DFT results

r²SCAN run on VMo3P2 in Immm finished: C_abs/V of a small sphere in water (400–700 nm) = 10 μm²/μm³, C_abs/V of a small sphere in water (700–1350 nm) = 3.6 μm²/μm³
r²SCAN run on In3O3N in R-3m finished: C11 = 250 GPa, C12 = 120 GPa, C13 = 110 GPa, C33 = 271 GPa, C44 = 54.0 GPa, C14 = 19.0 GPa
r²SCAN run on CrAsSe in Pca21 finished: formation energy from the elements = -0.5 eV atom⁻¹
r2SCAN+rVV10 run on C21H30AgF6Sb in R3 finished: me* (∥ ab) = 3.4 m_e, electron effective mass along the c axis = 3.8 m_e
r2SCAN+rVV10 run on GaAlSe3 in Cc finished: pressure coefficient of the band gap dE_g/dP = 21.2 meV/GPa, computed band-gap deformation potential dE_g/d ln V = -0.81 eV, computed logarithmic volume derivative of the minimum direct bandgap = -2.18 eV, bulk modulus −V(∂P/∂V) = 38.1 GPa
r²SCAN run on SrCu2GaAl in P4/nmm finished: plasma frequency = 5.46 eV, RMS Fermi velocity = 6.88 ×10⁵ m/s, λ × ρ0 = 12.0 ×10⁻¹⁶ Ω m², plasma frequency along the direction where it is lowest = 4.41 eV, Drude plasma energy (maximum over directions) = 5.92 eV, figure of merit ρλ along the optimal transport axis = 9.94 ×10⁻¹⁶ Ω m²
r²SCAN run on La2Pt4Ga3Ge in P-4m2 finished: 4p orbital population per Ge atom (occupied states) = 2.7, normalized first moment of the occupied Ge 4p projected density of states about EF = -3.53 eV
r²SCAN run on Ta5Co in C2/m finished: formation energy from the elements = 0.0 eV atom⁻¹
r2SCAN+U run on CsVO(PO4) in P212121 finished: mean Bader basin volume V_Bader of Cs = 36.3 Å³, mean Bader basin volume V_Bader of V = 8.2 Å³, mean Bader basin volume V_Bader of P = 2.9 Å³, mean Bader basin volume V_Bader of O = 17.6 Å³
r²SCAN run on Sc6C3Se2 in C2/m finished: compression modulus = 102 GPa
r²SCAN run on CaZnSi in P63/mmc finished: G-modulus = 49.0 GPa, elastic modulus (E) = 116 GPa, transverse contraction ratio = 0.18, ρ = 3.51 g/cm³, bulk modulus −V(∂P/∂V) = 56.1 GPa, A^U = 0.74
r²SCAN run on FeRh2Cu in P4/mmm finished: ρ × λ (worst axis) = 58.8 ×10⁻¹⁶ Ω m²
r²SCAN run on Li2Sr6Cr2ON8 in P-1 finished: C11 = 137 GPa, C12 = 51.9 GPa, C13 = 50.9 GPa, C22 = 184 GPa, C23 = 70.7 GPa, C33 = 99.1 GPa
r²SCAN run on La2OSeF2 in P63/m finished: mean Bader basin volume V_Bader of La = 18.9 Å³, mean Bader basin volume V_Bader of O = 13.2 Å³, mean Bader basin volume V_Bader of Se = 33.1 Å³, mean Bader basin volume V_Bader of F = 13.7 Å³
r²SCAN run on Zr2Nb4C3P3 in C2/c finished: main component Vzz of the EFG tensor at Zr = -3.04 ×10²¹ V/m², electric field gradient asymmetry η at the zirconium nucleus = 0.34, modulus of the zirconium nuclear quadrupole coupling e²Qq/h = 13.0 MHz, highest-frequency Zr NQR line = 3.80 MHz
r²SCAN run on BaMgIn2Al in I-4m2 finished: imaginary part of the dielectric constant due to interband transitions at 3 eV = 15, imaginary part of the dielectric constant due to interband transitions at 5 eV = 3.9